DFT results

tetragonal ScCu₂Sn₂ in I4/mmm, tetragonal by DFT (r2SCAN) => number of 5p electrons per tin atom in filled states 3.3, E_F-referenced center of mass of the occupied Sn 5p partial DOS -3.43 eV
rhombohedral CuAu₂Zn₄ in R3̄m, rhombohedral by DFT (r2SCAN) => number of 3d electrons per copper atom in filled states 9.8, E_F-referenced center of mass of the occupied Cu 3d partial DOS -3.20 eV, number of 5d electrons per gold atom in filled states 9.8, E_F-referenced center of mass of the occupied Au 5d partial DOS -5.43 eV, number of 3d electrons per zinc atom in filled states 10, E_F-referenced center of mass of the occupied Zn 3d partial DOS -7.65 eV
tetragonal Tl₄HgF₄ in I4/m, tetragonal by r²SCAN+rVV10 => number of 6s electrons per thallium atom in filled states 1.7, mean energy of the filled thallium 6s states measured from the valence band edge -3.16 eV, number of 6p electrons per thallium atom in filled states 0.7, mean energy of the filled thallium 6p states measured from the valence band edge -3.27 eV, number of 5d electrons per mercury atom in filled states 10, mean energy of the filled mercury 5d states measured from the valence band edge -4.93 eV
trigonal ScTi₃Sn₂C₂ in P3m1, trigonal by DFT (r2SCAN) => number of 5p electrons per tin atom in filled states 2.9, number of 2p electrons per carbon atom in filled states 3.4, E_F-referenced center of mass of the occupied C 2p partial DOS -3.31 eV
tetragonal Ni₃Cu in I4/mmm, tetragonal by DFT (r2SCAN) => number of 3d electrons per nickel atom in filled states 8.8, E_F-referenced center of mass of the occupied Ni 3d partial DOS -2.12 eV, number of 3d electrons per copper atom in filled states 9.7, E_F-referenced center of mass of the occupied Cu 3d partial DOS -3.12 eV
hexagonal Sr₅V₃O₁₂F (strontium fluorovanadate) in P6₃/m, hexagonal by DFT (r2SCAN) => number of 3d electrons per vanadium atom in filled states 3.0, mean energy of the filled vanadium 3d states measured from the valence band edge -2.61 eV, number of 2p electrons per oxygen atom in filled states 5.0, mean energy of the filled oxygen 2p states measured from the valence band edge -1.51 eV, number of 2p electrons per fluorine atom in filled states 5.8, mean energy of the filled fluorine 2p states measured from the valence band edge -2.29 eV
monoclinic NaTi₂Cl₇ in P2₁/m, monoclinic by r²SCAN+U+rVV10 => number of 3d electrons per titanium atom in filled states 2.4, mean energy of the filled titanium 3d states measured from the valence band edge -2.41 eV, number of 3p electrons per chlorine atom in filled states 5.5, mean energy of the filled chlorine 3p states measured from the valence band edge -3.04 eV
trigonal Pd₄Cu₃Al₂ in P3̄m1, trigonal by DFT (r2SCAN) => number of 4d electrons per palladium atom in filled states 9.4, E_F-referenced center of mass of the occupied Pd 4d partial DOS -3.58 eV, number of 3d electrons per copper atom in filled states 9.8, E_F-referenced center of mass of the occupied Cu 3d partial DOS -2.73 eV, number of 3p electrons per aluminum atom in filled states 2.2, E_F-referenced center of mass of the occupied Al 3p partial DOS -4.09 eV